At the B3LYP-D4/C-PCM level, the transition state in the aqueous cleavage of the Si-O bond of Si(CH3)3-OH (a cluster model of a low-k organosilicate) by HF with H3O⁺ (3 further explicit waters, etchant at 1 mol/L, its parts already together, direct path with no adduct; at this point: Si-F forms, Si-O breaks and 3 H transfers) shows a Si–O distance to the leaving group of 1.900 Å, a magnitude of the imaginary wavenumber of 229 cm-1, an interatomic distance r(Si-F) for the developing bond of 2.218 Å and an entering group–reaction centre–leaving group angle of 177 deg.
According to HSE06 ΔSCF on r2SCAN geometries, a Ga atom (neighbours O at 1.81, 1.82, 1.82 and 1.92 Å; nearest metal Zn at 2.89 Å; 2.36 Å from the defect) at interstitial H (charge +1; as a hydroxyl; nearest metals Ga at 2.4 Å, Zn at 2.6 Å, Ga at 2.6 Å, In at 2.7 Å and In at 2.7 Å) in a-InGaZnO4 cooled at a rate of 270 × 10¹² K/s (remark: not checked against measurements; a learned potential made the glass; without the cell's charged background, about 0.2 eV higher per unit of positive charge) has a Ga 2p core-level shift (CLS) from the mean Ga binding energy in the pristine film of 0.25 eV.
At the transition-state theory on ωB97M-V//r2SCAN+rVV10 level, the reaction Ru(tmm)(CO)3 → Ru(tmm)(CO)2* + CO (Ru(tmm)(CO)3 = tricarbonyl(trimethylenemethane)ruthenium) at a full inhibitor layer of bis(dimethylamino)dimethylsilane (bound by SiMe2(NMe2)2 + H* → SiC4H12N* + C2H7N; 1.8 per nm²) on amorphous Al2O3 with 7.2 OH per nm² (1.11 nm² cell, gas at 10 Pa) (remark: not checked against measurements; from a constrained structure, not a true saddle; one patch of a glass that a learned potential made; the slab has a lower form; with estimated vibrations) shows a log10 of the site-normalised net rate (s⁻¹) at 150 °C, parallel reactions not considered of -21.7, a log10 of the site-normalised net rate (s⁻¹) at 250 °C, parallel reactions not considered of -17.6 and a log10 of the site-normalised net rate (s⁻¹) at 350 °C, parallel reactions not considered of -14.8.
According to LAK + Boltzmann transport with a constant mean free path, Ni3B (trinickel boride) (No. 62) (r2SCAN structure, axes c < a < b) (remark: not checked against measurements) has a three-axis-averaged transverse orbital Δρ/ρ(0) at Bℓ = 100 T nm (ℓ the mean free path) of 2.0 %, a three-axis-averaged transverse orbital Δρ/ρ(0) at Bℓ = 1000 T nm (ℓ the mean free path) of 40 %, a longitudinal orbital MR ratio [ρ(B) − ρ(0)]/ρ(0) at Bℓ = 100 T nm, three-axis mean of 1.1 % and a longitudinal orbital MR ratio [ρ(B) − ρ(0)]/ρ(0) at Bℓ = 1000 T nm, three-axis mean of 21 %.
At the rev-vdW-DF2 level, NH2 on O-precovered Ru(0001) (quarter monolayer, hcp hollows, 2×2 periodicity) (coverage 0.99 per nm², intact) shows a min. d(N–Ru), adsorbate N to surface Ru of 2.08 Å.
According to r2SCAN molecular dynamics, one impact of a neutral 25 eV Ar atom on Si(100)-2×1 fully covered by F-Si-Si-F dimers (incident along the normal, on a line that passes 1.28 Å from F 1.5 Å above the top and 1.26 Å from Si at the top, slab at 0 K, depths below the host's highest atom, negative above it) (remark: one trajectory, not a mean) has a projectile depth d(t = 33.6 fs) of -1.32 Å, a projectile depth d(t = 41.8 fs) of -0.73 Å, a projectile depth d(t = 80.9 fs) of 0.07 Å, a projectile depth d(t = 140 fs) of -1.05 Å, a projectile depth d(t = 161 fs) of -1.59 Å and a projectile depth d(t = 203 fs) of -2.67 Å.
According to ωB97M-V//ωB97X-D3(BJ), the gas-phase dissociative ionization e⁻ + SiF3Br → SiF3 + Br⁺ + 2 e⁻ (remark: not checked against measurements) has a thermochemical reaction threshold ΔE(0 K) of 15.96 eV.
At the r²SCAN level, an In atom (neighbours O at 2.05, 2.08, 2.14, 2.15 and 2.44 Å; nearest metal In at 3.19 Å; 3.5 Å from the defect) at an O vacancy (charge +1; the missing O was bonded to 1 In and 2 Ga; nearest metals Ga at 1.7 Å, Ga at 2.0 Å, In at 2.3 Å, In at 3.5 Å and In at 3.5 Å) in amorphous In-Ga-O with In:Ga = 1:1 (remark: not checked against measurements; a learned potential made the glass; this method's Ga and In couplings were 30 to 70% too small in two measured radicals; the isotropic part lacks core polarization; this form is never the stable one in HSE06) shows an isotropic ¹¹⁵In HFCC of 73.4 MHz, a ¹¹⁵In hyperfine interaction along the principal axis of weakest coupling of 71.3 MHz, a principal value of A(¹¹⁵In) with the second-largest magnitude of 71.8 MHz and a largest-magnitude principal value of the ¹¹⁵In hyperfine tensor of 77.0 MHz.
At the CCSD(T)//ωB97X-D3(BJ) level, the gas-phase dissociative ionization e⁻ + SiCl2(NEtMe) → SiCl(NEtMe)⁺ + Cl + 2 e⁻ (remark: not checked against measurements) shows a thermochemical reaction threshold ΔE(0 K) of 11.08 eV.
According to B3LYP-D4/C-PCM, the intermediate in the aqueous cleavage of the Nb-O bond of NbO(OH)2-ONbO(OH)2 (a cluster model of Nb2O5) by F⁻ (3 further explicit waters, etchant at 1 mol/L, a path on which the metal first binds the new group; at this point: with the bond whole and a new group other than water on the metal) has a Nb–O distance to the leaving group of 2.063 Å, a Nb–F distance to the incoming group of 1.987 Å and an angle between the newly formed bond and the leaving-group bond of 83 deg.
At the rev-vdW-DF2 level, gaseous Ru(C9H15O2)3 (C9H15O2 has SMILES CCCCC(C(C)=O)=C(C)[O-]) (from the crystal with space group P-1, 2 formula units per primitive cell, hypothetical packing copied from the Co analogue) shows a net dipole moment of 1.84 D and a mean r(Ru–O) of 1.993 Å.
According to optB88-vdW//rev-vdW-DF2, Ir(CH2CHCH2)2* dissociation into Ir(CH2CHCH2)* and CH2CHCH2* on Ir(111) (remark: this method puts whole depositions too far uphill) has a ΔrE for separately adsorbed species of -0.16 eV.